Computed values

formula & space group & method & remark & energy of formation [eV/atom] & experimental value \\
\hline
LaIrSn₂ & Cmcm, orthorhombic & r2SCAN+rVV10+SOC & doubtful: it includes the strain energy of another functional's geometry & -0.77 & - \\
Ta₄Mo₃ & I4/mmm, tetragonal & PET-OMat-S (machine-learned potential) & - & -0.17 & - \\
Ba3MgRh2O8 & P-3m1 & PBEsol & - & -1.77 & - \\
CoNiAs & F4̄3m, cubic & HSE06 & doubtful: it includes the strain energy of another functional's geometry & -0.03 & - \\
Sc3C2 & R-3m & MACE-MPA-0 (machine-learned potential) & - & -0.50 & - \\
germanium(IV) oxide & Fm3̄m, cubic & rSCAN & doubtful: it includes the strain energy of another functional's geometry & -1.07 & GeO2 (phase not stated): formation enthalpy -2 eV/atom (298 K) \\
NbPt₅Zn₂ & I4/mmm, tetragonal & r2SCAN & - & -0.66 & - \\
HfCo₄Ga₃ & I4/mmm, tetragonal & mBEEF & doubtful: it includes the strain energy of another functional's geometry & -0.42 & - \\
Nb₈Mn & I4/mmm, tetragonal & PET-OMat-S (machine-learned potential) & - & 0.00 & - \\
ZrSeTe & C2/m, monoclinic & rev-vdW-DF2 & - & -1.13 & - \\
Sn₂Se & P6₃/mmc, hexagonal & HSE06 & - & -0.03 & - \\
Hf₂NbSn & Cmcm, orthorhombic & PET-OMat-S (machine-learned potential) & - & -0.27 & - \\
VMo3Se7Te & P3m1 & SevenNet-l3i5 (machine-learned potential) & doubtful: it includes the strain energy of another functional's geometry & -0.63 & - \\
NaAu₃ZrTe₄ & Imm2, orthorhombic & vdW-DF3-opt2 & - & -0.36 & - \\
Ba₄PtSI₂ & P2/m, monoclinic & PBEsol & - & -1.53 & - \\
Hf₂Pt₃SSe₉ & Cm, monoclinic & rev-vdW-DF2 & - & -0.75 & - \\